Formula, Symmetry, Theory, Remark, Highest phonon wavenumber at q = 0 (without LO–TO splitting) [cm^-1]
trigonal Y2InN3, "P-3m1, No. 164", PET-OMat-S (machine-learned potential), without LO-TO splitting, 552